{"compound": "gaseous SnS", "system": "name: tin monosulfide", "method": "r2SCAN-D4//ωB97X-D3(BJ)", "remark": "not checked against measurements", "vertical ionization energy [eV]": 9.52, "adiabatic ionization energy [eV]": 9.19, "vertical electron affinity [eV]": 0.90, "adiabatic electron affinity [eV]": 1.05, "anion vertical detachment energy [eV]": 1.07}
{"compound": "gaseous SiHCl2I", "system": "name: dichloroiodosilane", "method": "PBE0-D3(BJ)//ωB97X-D3(BJ)", "vertical ionization energy [eV]": 9.97, "adiabatic ionization energy [eV]": 9.67}
{"compound": "gaseous C2F5CN", "system": "name: pentafluoropropionitrile", "method": "ωB97M-V//ωB97X-D3(BJ)", "remark": "unsure, as CCSD(T) disagrees", "vertical ionization energy [eV]": 13.68}
{"compound": "gaseous ZnEt(OH)", "system": "name: ethyl(hydroxo)zinc", "method": "B2GP-PLYP-D3(BJ)//ωB97X-D3(BJ)", "remark": "not checked against measurements", "vertical ionization energy [eV]": 9.99, "adiabatic ionization energy [eV]": 9.33}
{"compound": "gaseous MoO(acac)2", "system": "name: bis(acetylacetonato)oxomolybdenum", "method": "PBE0-D3(BJ)//ωB97X-D3(BJ)", "remark": "not checked against measurements", "vertical ionization energy [eV]": 5.74, "adiabatic ionization energy [eV]": 5.34, "vertical electron affinity [eV]": 0.44}
{"compound": "gaseous GeMe3(OtBu)", "system": "name: (tert-butoxy)trimethylgermane", "method": "r2SCAN-D4//ωB97X-D3(BJ)", "remark": "not checked against measurements", "vertical ionization energy [eV]": 8.59, "adiabatic ionization energy [eV]": 8.28}
{"compound": "gaseous Mo(cod)(CO)4", "system": "name: tetracarbonyl(1,5-cyclooctadiene)molybdenum", "method": "PBE0-D3(BJ)//ωB97X-D3(BJ)", "remark": "not checked against measurements", "vertical ionization energy [eV]": 7.30, "adiabatic ionization energy [eV]": 7.10, "adiabatic electron affinity [eV]": 0.24, "anion vertical detachment energy [eV]": 1.22}
{"compound": "gaseous W(vinyl)F5", "system": "name: pentafluoro(vinyl)tungsten", "method": "r2SCAN-D4//ωB97X-D3(BJ)", "remark": "not checked against measurements", "vertical ionization energy [eV]": 10.82, "adiabatic ionization energy (the cation is rearranged) [eV]": 9.54, "vertical electron affinity [eV]": 2.18, "adiabatic electron affinity [eV]": 2.65, "anion vertical detachment energy [eV]": 2.98}
{"compound": "gaseous SiH2FBr", "system": "name: bromofluorosilane", "method": "r2SCAN-D4//ωB97X-D3(BJ)", "remark": "this method's mean absolute error is over its lab check's limit", "vertical ionization energy [eV]": 10.95}
{"compound": "gaseous SeH(OMe)", "system": "name: hydrido(methoxo)selenium", "method": "CCSD(T)//ωB97X-D3(BJ)", "remark": "not checked against measurements", "vertical ionization energy [eV]": 9.26, "adiabatic ionization energy [eV]": 8.74, "adiabatic electron affinity [eV]": 0.48, "anion vertical detachment energy [eV]": 2.02}
{"compound": "gaseous Mg(iPr-amd)2", "system": "name: bis(N,N'-diisopropylacetamidinato)magnesium", "method": "r2SCAN-D4//ωB97X-D3(BJ)", "remark": "not checked against measurements", "vertical ionization energy [eV]": 6.39, "adiabatic ionization energy [eV]": 6.42}
{"compound": "gaseous [LiH]2", "system": "name: lithium hydride dimer", "method": "B2GP-PLYP-D3(BJ)//ωB97X-D3(BJ)", "remark": "not checked against measurements", "vertical ionization energy [eV]": 8.24, "adiabatic ionization energy [eV]": 7.02}
{"compound": "gaseous Si(vinyl)F2", "system": "name: difluoro(vinyl)silicon", "method": "ωB97M-V//ωB97X-D3(BJ)", "remark": "not checked against measurements", "vertical ionization energy [eV]": 8.61, "adiabatic ionization energy [eV]": 7.32, "vertical electron affinity [eV]": 1.13, "adiabatic electron affinity [eV]": 1.89, "anion vertical detachment energy [eV]": 2.49}
{"compound": "gaseous AlMe2F", "system": "name: fluorodimethylaluminium", "method": "CCSD(T)//ωB97X-D3(BJ)", "vertical ionization energy [eV]": 10.42, "adiabatic ionization energy [eV]": 9.68}
{"compound": "gaseous Ta(NEt)H3", "system": "name: (ethylimido)trihydridotantalum", "method": "B2GP-PLYP-D3(BJ)//ωB97X-D3(BJ)", "remark": "not checked against measurements", "vertical ionization energy [eV]": 10.00, "adiabatic ionization energy [eV]": 9.51, "vertical electron affinity [eV]": 0.30, "adiabatic electron affinity [eV]": 0.55, "anion vertical detachment energy [eV]": 0.88}
{"compound": "gaseous InH2(AsH3)", "system": "name: (arsine)dihydridoindium", "method": "CCSD(T)//ωB97X-D3(BJ)", "remark": "not checked against measurements", "vertical ionization energy [eV]": 6.70, "adiabatic ionization energy [eV]": 5.89, "vertical electron affinity [eV]": 0.78, "adiabatic electron affinity [eV]": 1.36, "anion vertical detachment energy [eV]": 1.84}